Calculated properties

rev-vdW-DF2 gives an ordered monolayer of the alkyne C10H18 (R-C≡CH → RCC* + ½ H2, R = octyl) on clean molybdenum (110) surface (4.77 molecules/nm², 1 per cell) (remark: this kind of calculation missed its lab check; such tilts were far too large) a tail tilt angle θ from the surface normal of 36 degrees.
RPBE on rescaled rev-vdW-DF2 geometries predicts that Sc in place of one Si atom 4.4 Å below the Si-terminated C54-TiSi2(111) surface (axes a < b < c) (remark: the same calculation in rev-vdW-DF2 missed its lab check on pure metals; the clean surface is partly reconstructed) has an E_f(Sc_Si) with respect to solid Sc and Si of 1.01 eV.
rev-vdW-DF2 predicts that Zn(C2H5)2F adsorbed on W(110) (remark: this method missed its lab check; an adsorbate has partly split; some starts fell apart, so it may be short-lived) has a formation energy (reference phases: Zn(s), CH₄(g), HF(g), H₂(g)) of 0.94 eV.
r²SCAN+rVV10 predicts that Cu(111) with one in four surface atoms substituted by W (remark: the added element's arrangement is assumed) has a vacuum work function of 4.92 eV.
r²SCAN-D4//ωB97X-D3(BJ) predicts that the gas-phase dissociative ionization e⁻ + SnMe3(dmp) → SnMe2(dmp)⁺ + CH3 + 2 e⁻ (dmp: 3-dimethylaminopropyl) (remark: not checked against measurements) has a thermochemical threshold at 0 K of 7.16 eV.
r²SCAN+rVV10//rev-vdW-DF2 gives Co(NO)* → Co* + NO* on the Si-terminated (111) surface of CoSi₂ (remark: the same calculation in rev-vdW-DF2 missed its lab check; an earlier saddle may be higher) an activation energy from the adsorbed reactant of 1.35 eV.
r²SCAN+rVV10 gives a free-standing (0001) film of 10 cation layers cut from wurtzite (P63mc) GaN (2×2 cell, with 3 × (OH⁻ added on the positive face and H⁺ added on the negative face) per 35 Å² cell) (remark: not checked against measurements) a cation layer 1–2 spacing (numbering from the +P face) of 2.590 Å, a cation layer 2–3 spacing (numbering from the +P face) of 2.593 Å, a cation layer 3–4 spacing (numbering from the +P face) of 2.592 Å, a cation layer 4–5 spacing (numbering from the +P face) of 2.592 Å, a cation layer 5–6 spacing (numbering from the +P face) of 2.593 Å and a cation layer 6–7 spacing (numbering from the +P face) of 2.593 Å.
r²SCAN+rVV10 predicts that Y in place of Hf paired with a vacancy of O at the 180° domain wall on (100) in polar orthorhombic (Pca21) Hf0.5Zr0.5O2 (with the tetragonal pattern reversed and the polar layers in register, cations ordered in planes that alternate along c, charge +1, defect at (0, 0, 0) and (0.25, -0.25, -0.25) of the non-polar parent's cell, 3-fold O site, one defect per 51 Å² of wall) (remark: not checked against measurements; the defect changes its form as the wall passes; uncorrected for its images' field, which can attract the wall) has an abs(E_domain 1 − E_domain 2) of the defect of 0.155 eV.
LAK ΔSCF on r²SCAN geometries gives an O atom (neighbours Ga at 1.81 Å (which has 4 O), Zn at 1.91 Å (4 O), In at 2.13 Å (5 O); 2.66 Å from the defect) at interstitial H (charge -1; as H on metal; nearest metals In at 1.8 Å, Zn at 2.7 Å, Zn at 2.7 Å, Ga at 2.9 Å and Ga at 3.3 Å) in a-InGaZnO₄ at a low density of 5.24 g/cm³ (remark: not checked against measurements; a learned potential made the glass; usually not the lowest form at this charge; without the cell's charged background, about 0.2 eV higher per unit of positive charge) an O 1s core-level binding energy shift relative to the O average in the defect-free film of -0.36 eV.
r2SCAN gives SrIrIn₄ (Pmma, No. 51) (relaxed using the r2SCAN functional, b the shortest axis and a the longest) a ⟨vF⟩ of 7.22 ×10⁵ m/s.
harmonic transition-state theory on RPBE//rev-vdW-DF2 predicts that cyclo[CH₂CH₂CHCHCH]* → CpH* + H* on Rh(111) (remark: the saddle is mainly another motion than the bond's breaking) has a lg(k_fwd/s⁻¹) at 200 °C of 8.9, a lg(k_fwd/s⁻¹) at 300 °C of 9.6, a lg(k_fwd/s⁻¹) at 400 °C of 10.0 and a log10(k_rev/s⁻¹) at 300 °C, per site at unit coverages of 6.8.
ωB97X-D3(BJ) gives gaseous GeH3(SMe) (name: (methanethiolato)germane) a central atom–ligand distance d(Ge–H) of 1.530 Å, a Ge–S separation of 2.202 Å, a θ_min(H–Ge–H) of 109 degrees, a maximum H–Ge–H valence angle of 111 degrees, a θ_min(H–Ge–S) of 107 degrees and a maximum H-Ge-S angle of 110 degrees.
vdW-DF2 gives hexafluorobutadiene adsorbed on bare Ti(0001) (coverage 0.84 per nm², intact) (remark: at best metastable, as a reacted form is lower in r2SCAN+rVV10) a shortest bond from adsorbate F to surface Ti of 2.29 Å.
PBEsol gives interstitial B at the coincidence interface of NiAl(110) with bcc Ta(110) (0.70 nm² of interface per solute atom, supercell with 2:3 surface cells, rotation angle 0°, in-plane strains in Ta of 0.1% and 0.1%) (remark: the same calculation in r2SCAN missed its lab check; an idealized interface, with no sites tried inside the Ta; the conductor would break within itself first) a ΔW_sep per solute atom (Rice-Wang), solute on the NiAl fracture surface, negative for embrittlement of 1.92 eV.
ωB97X-D3(BJ) gives gaseous Hdmae (name: 2-dimethylaminoethanol) a minimum bond length d_min(C–H) of 1.099 Å, a longest C–H bond length of 1.112 Å, a minimum bond length d_min(C–N) of 1.455 Å, a longest C–N bond length of 1.462 Å, a length of the C-C bond of 1.526 Å and a bond distance d(C–O) of 1.415 Å.
r²SCAN-D4//PBE0-D3(BJ) gives the gas-phase reaction TaF4(NEt2) → TaF4(NHEt) + C2H4 (remark: not checked against measurements) a Δ‡H at 298 K (one step) of 268.5 kJ/mol.
r²SCAN molecular dynamics gives a recoiling O atom in SiO2 (α-quartz structure, bonded to 2 Si, 180-atom cell at 0 K, kicked about 3° off [0001], 68° from pointing at a bonded neighbour, on a line that passes 1.2 Å from the O atom 3.0 Å ahead) (remark: this method missed its lab check in oxides) a displacement threshold energy Ed for creating a stable defect of any kind of 13.7 eV and a TDE for Frenkel pair production (PKA or any other atom) of 13.7 eV.
ωB97M-V//ωB97X-D3(BJ) gives the gas-phase dissociation HfCpF3⁻ → HfF3⁻ + Cp (remark: not checked against measurements; the ion is at best metastable; a dipole-bound anion wouldn't show in this basis) an energy of dissociation at 0 K of 3.04 eV.
r²SCAN+rVV10 predicts that the reaction Al* + 3 F* + H2(g) → Al vacancy + AlHF2(g) + HF(g) at a top Al atom (originally bonded to 4 F and 2 O) on a-AlOF (with surface reconstruction, 1.39 nm² surface cell) (remark: this method missed its lab check on which materials etch; one site of one small amorphous model) has an overall reaction energy per removed atom of 7.21 eV.
r2SCAN predicts that polar orthorhombic (Pca21) Hf0.5Zr0.5O2 with Y on 6.25% of the cation sites and compensating vacancies on 1.56% of the O sites ((111) film at +2% biaxial strain, one quasi-random Hf15Zr15Y2O63 cell, uniform polarization reversal through the tetragonal structure) (remark: not checked against measurements) has a polarization switching barrier of 31.4 meV per formula unit, an energy of the polarization-reversed state with respect to the starting state, for a fixed dopant arrangement of 10.5 meV per formula unit and a ½ΔP on switching, c-axis component of 41.0 μC cm⁻².
CCSD(T)//PBE0-D3(BJ) gives the gas-phase reaction HfCp2Cl2 → HfCpCl2 + Cp (remark: not checked against measurements) a BDE_298 of 390.3 kJ/mol.
transition-state theory with Eckart tunneling on PBE0-D3(BJ)//ωB97X-D3(BJ) predicts that the gas-phase reaction Si(CH3)3(OCH3) + B(OH)(OSiH3)2 → Si(CH3)3(OB(OSiH3)2) + CH3OH (second reactant: a molecular model of boron's hydroxyl; surface modeled: silica) (remark: not checked against measurements) has a log10 of the high-pressure-limit rate constant (cm³ molecule⁻¹ s⁻¹) at 100 °C of -31.5, a log10 of the high-pressure-limit rate constant (cm³ molecule⁻¹ s⁻¹) at 200 °C of -28.3, a log10 of the high-pressure-limit rate constant (cm³ molecule⁻¹ s⁻¹) at 300 °C of -26.3 and a log10 of the high-pressure-limit rate constant (cm³ molecule⁻¹ s⁻¹) at 400 °C of -24.8.
scalar-relativistic r²SCAN predicts that a single gas-phase pair of neutral Zr and In atoms (lowest-energy spin-unrestricted solution found) has a ⟨S²⟩ value at R = 0.3 Å of 8.76, a ⟨S²⟩ value at R = 0.35 Å of 8.76, a ⟨S²⟩ value at R = 0.4 Å of 0.76, a ⟨S²⟩ value at R = 0.45 Å of 3.76, a ⟨S²⟩ value at R = 0.5 Å of 8.77 and a ⟨S²⟩ value at R = 0.6 Å of 3.78.
r²SCAN+rVV10 gives the etch step (*Ge)(*Si)SiCl2 + HCl(g) → (*Si)SiCl3 + *GeH (HCl breaking the Si-Ge back bond; once the site has reacted with 1 HCl) on Si₀.₅Ge₀.₅(100)(2×1) with one Cl per dimer atom (1.22 nm² slab cell) (remark: this method missed its lab check on barriers; includes the strain of a crowded layer; one random arrangement of the alloy) an activation energy from the adsorbed state of 1.62 eV, a transition state energy with respect to the separated reactants of 1.45 eV and an overall barrier (largest rise from any state to a later one) of 1.62 eV.